Computed values

According to r²SCAN on HSE06 geometries, Zn incorporated on the Ga sublattice adjacent to Mn incorporated on the Ga sublattice in wurtzite gallium nitride [P63mc] (charge 0, spin 3/2, about Cs symmetry, nucleus: Ga with 4 N at 1.93 to 1.97 Å, 3.17 Å from the atom with the most spin, mean of 2 alike) (remark: the isotropic part lacks core polarization; in a test radical the isotropic part was over 25% off the all-electron value) has an A_iso(⁶⁹Ga) of 36.5 MHz and an anisotropic part (A∥ − a_iso)/2 of the ⁶⁹Ga hyperfine interaction of 2.10 MHz.
According to r²SCAN on HSE06 geometries, Zn on Ga's site next to interstitial Li in beta-Ga2O3 [C2/m] (charge +1, spin 1/2, on the Ga site with 4 O at a mean 1.84 Å, about C1 symmetry, nucleus: Ga with 4 O at 1.82 to 1.89 Å, 3.24 Å from the atom with the most spin) (remark: the isotropic part lacks core polarization; in a test radical the isotropic part was over 25% off the all-electron value) has an A_iso(⁶⁹Ga) of -39.6 MHz and an anisotropic part (A∥ − a_iso)/2 of the ⁶⁹Ga hyperfine interaction of -0.69 MHz.
According to DD-PBE0 on HSE06 geometries, a P vacancy defect adjacent to Cd incorporated on the Ga sublattice in zinc-blende gallium phosphide [F-43m] (charge +1, spin 1/2, about Cs symmetry, nucleus: Ga with 4 P at 2.36 to 2.39 Å, 3.7 Å from the atom with the most spin, mean of 2 alike) (remark: this charge is never the stable one; the isotropic part lacks core polarization) has an A_iso(⁶⁹Ga) of 23.7 MHz and an anisotropic part (A∥ − a_iso)/2 of the ⁶⁹Ga hyperfine interaction of 1.72 MHz.
At the DD-PBE0 on HSE06 geometries level, interstitial Ti in zinc-blende GaAs [F-43m] (charge +1, spin 3/2, about Td symmetry, nucleus: Ga with 4 As at 2.45 to 2.46 Å, 4.71 Å from the atom with the most spin, mean of 12 alike) (remark: the isotropic part lacks core polarization) shows an A_iso(⁶⁹Ga) of 10.8 MHz and an anisotropic part (A∥ − a_iso)/2 of the ⁶⁹Ga hyperfine interaction of 0.32 MHz.